DFT results

compound; space group; case; theory; result
mariinskite (BeCr2O4); -; -; r2SCAN+U; "modulus of elasticity in shear 127 GPa; Young's modulus E 321 GPa"
AlCo6Ge; P4/mmm, no. 123; -; r2SCAN meta-GGA; heat of formation -0.14 eV atom⁻¹
CaLiN; Pnma, no. 62; -; AMSET without the carriers' screening of phonons (r2SCAN's bands fitted to HSE06's, with spin-orbit coupling); "polar optical phonon (POP) fraction of intrinsic hole scattering at 900 K 88 %; ratio of the maximum p-type power factor along the best axis to the worst-axis power factor at the same carrier concentration (AMSET, 900 K) 2.2; AMSET best-axis power factor S²σ at optimal hole doping at 900 K 4.2 μW/(cm K²); AMSET electrical conductivity at 900 K for a hole concentration of 10¹⁹ cm⁻³ 1 S/cm; AMSET carrier mobility at a p-type doping level of 10¹⁹ cm⁻³ and T = 900 K 0.0 cm2/V·s"
Ba3Hg3Pd2; Cmcm, no. 63; -; r2SCAN meta-GGA; net spin moment 0.00 μ_B/atom
(10-1)-oriented GeNaTe2 surface; P-1, no. 2; -; r2SCAN meta-GGA; E_surf 0.25 J/m2
Ir2PdSc4; I4/mmm, no. 139; -; r2SCAN meta-GGA; average volume per atom 18.6 Å³ per atom
stannite CdCu2GeTe4; -; -; r2SCAN meta-GGA; "modulus of elasticity in shear 23 GPa; Young's modulus E 59 GPa"
InTe; P63/mmc, no. 194; temperature: 600, bands: hse06, doping: 19; Boltzmann transport with scattering in proportion to the density of states (r2SCAN's bands fitted to HSE06's, with spin-orbit coupling); "thermopower at n = 10¹⁹ cm⁻³ and T = 600 K with a scattering rate proportional to the density of states -274 uV/K; thermopower at 600 K for 10¹⁹ cm⁻³ hole doping with a scattering rate proportional to the density of states 208 uV/K"
Mg2SnGeN4; I-42m; temperature: 300, mass of: Ge, mass: 28.1; Boltzmann equation in r2SCAN, with Ge's mass set to 28.1; "κl,avg (300 K, BTE, r2SCAN, mass of one element modified) 53.06 W m⁻¹ K⁻¹; lattice thermal conductivity along the most conductive direction at 300 K (BTE, r2SCAN, atomic mass of one element changed) 56.71 W m⁻¹ K⁻¹; lattice thermal conductivity along the least conductive direction at 300 K (BTE, r2SCAN, one element's atomic mass modified) 45.77 W m⁻¹ K⁻¹; κL,max/κL,min at 300 K (r²SCAN, BTE, mass of one element modified) 1.24; r2SCAN BTE isotope-pure κph at T = 300 K, averaged over directions, with one element assigned a different mass 59.52 W m⁻¹ K⁻¹; mean phonon Γ/ω at 300 K (r2SCAN BTE, atomic mass of one species altered) 0.35 %"
F5LiTl4; P-1, no. 2; -; HSE06 hybrid DFT; calculated band-gap energy 3.42 eV
RbF·H2O; Pnma, no. 62; -; HSE06 hybrid DFT; calculated band-gap energy 7.32 eV
MgNb2O8Zr; P2, no. 3; -; HSE06 hybrid DFT; "calculated min. direct gap 4.87 eV; calculated fundamental gap including spin–orbit effects 4.87 eV"
Ca3Li5Zn2; P4/mbm, no. 127; -; r2SCAN meta-GGA; heat of formation -0.09 eV atom⁻¹
Sr4Te3; Pm-3m, no. 221; -; r2SCAN meta-GGA; "mass density 4.13 g cm⁻³; energy relative to competing phases 89 meV/atom"
B3O6Sc; C2, no. 5; -; r2SCAN meta-GGA; "Debye velocity vD 2.98 km/s; maximum speed of sound in any direction 10.85 km/s; lowest elastic wave velocity along any direction 1.58 km/s; longitudinal acoustic impedance of the polycrystalline aggregate 16.9 MRayl; κ_min (Cahill, 300 K) 1.18 W m⁻¹ K⁻¹"
Sb3Se2Te; P-3m1, no. 164; -; r2SCAN+D4; "mass density 6.06 g cm⁻³; energy relative to competing phases 13 meV/atom; electronic density of states at the Fermi level N(EF) 0.02 per eV per atom"